crystal  space group  case  functional  remark  result
ordered Mg₀.₅Zn₀.₅O  P3m1  uniaxial strain ∥ [0001]: -1%  PBE  -  lowest zone-center optical phonon frequency (negative if imaginary) 131.1 cm^-1; average ε_∞ 3.767
ReMo₂TiS₈  P3m1  -  r²SCAN+rVV10  -  maximum spin magnetic moment on a single atom 0.696 μ_B
TiVO4  Pc  -3% biaxial strain in the (010) plane  PET-OMat-S (machine-learned potential)  -  average volume per atom 10.2 Å3/atom
ReMo₃S₄Se₄  P3m1  -  r²SCAN  -  electronic DOS in a window of about ±0.4 eV centered on the Fermi energy 0.223 states/eV per atom; electron spin polarization in an energy window around E_F 27.26 %; maximum spin magnetic moment on a single atom 0.570 μ_B
α-tungstia  P4/nmm  +1.5% [001]/[110] shear strain  GLLB-SC  doubtful  hole conductivity effective mass (directional harmonic mean) 1.873 m₀
marcasite-type osmium diphosphide  Pnnm  uniaxial strain ∥ [010]: +1.6%  PBE  doubtful  average ε_∞ 18.21; polarization-averaged long-wavelength refractive index 4.268
MnFeB2  P21/m  +0.5% biaxial strain in the (001) plane  PBEsol  -  electronic DOS in a window of about ±0.2 eV centered on the Fermi energy 0.519 states/eV per atom; electron spin polarization in an energy window around E_F -54.20 %; maximum spin magnetic moment on a single atom 1.671 μ_B; ΔE vs. the undeformed cell 0.618 meV/atom; average in-plane normal stress (+ tensile, − compressive) 2.471 GPa
ordered CdI₁.₅Cl₀.₅  R3̄m  (0001) biaxial strain, ε = +0.8%  PBE+D3(BJ)  without LO-TO splitting  ω_max(Γ) 172 cm^-1
Al₂RhRu  P4/mmm  uniaxial strain ∥ [110]: -1%  PBE  -  avg. transverse strain ε_T 0.264 %
Co₇Mn  Cmm2  uniaxial [100] strain of +3%, laterally clamped  PBE  -  average nearest-neighbor distance ⟨d_NN⟩ 2.483 Å; smallest first-neighbour distance of manganese 2.509 Å; distance from Mn to its farthest first-shell neighbor 2.565 Å
sodium bismuth disulfide  R3̄m  at a pressure of 1.5 GPa  PBEsol  -  static dielectric constant 35.0
Zn₃SeTe₂  Imm2  -  LDA  -  calculated E_g (direct) 0.895 eV
ordered Cd₀.₅Zn₀.₅S₀.₇₅Se₀.₂₅  P3m1  uniaxial strain ∥ [11̄00]: +3.6%  GW (G0W0@PBE)  -  calculated E_g (direct) 1.501 eV
Cd₂CaS₃  Cmmm  -  PBEsol  -  average volume per atom 23.6 Å3/atom
NiMgC  P6₂22  -  PBE  -  maximum spin magnetic moment on a single atom 0.000 μ_B
In₄N₃Cl₃  Cm  -  revPBE+D3(BJ)  -  calculated E_g (direct) 0.520 eV
ferberite (FeWO4)  P2/c  spins alternating (001) planes  r²SCAN  doubtful: it includes the strain energy of another functional's geometry  relative energy vs. the run started from ferromagnetic order -18.75 meV per Fe atom
ordered Sr₀.₅Ca₀.₅  R3̄m  -  LDA  doubtful: it includes the strain energy of another functional's geometry  energy relative to the Pmma phase 5.80 meV/atom
Zn₃Mn  P6₃/mmc  uniaxial strain ∥ [11̄00]: +1%  PBEsol  -  avg. transverse strain ε_T -0.298 %
ScBa2BiO6  Fm-3m  P4/mmm order with 100% unlike pairs  LDA  doubtful  hole conductivity effective mass (directional harmonic mean) 1.132 m₀
Pb₃S₂Se  Immm  -  PET-MAD-S 1.6 (machine-learned potential)  -  average volume per atom 27.7 Å3/atom
EuCo3Sn2  P6/mmm  -  PBE+U  -  maximum spin magnetic moment on a single atom 6.760 μ_B
Ge₃C₂  Imm2  at a pressure of 8 GPa  r²SCAN+rVV10  -  electronic DOS in a window of about ±0.2 eV centered on the Fermi energy 0.124 states/eV per atom
AlBi₂LaO₆  Pmn2₁  -  r²SCAN  -  theoretical density 7.287 g/cm^3; average nearest-neighbor distance ⟨d_NN⟩ 1.976 Å; unit cell dimension a 10.80 Å; b lattice parameter 5.315 Å; c-axis lattice parameter 5.399 Å; avg. NN distance at the Bi site (6 neighbors) 2.469 Å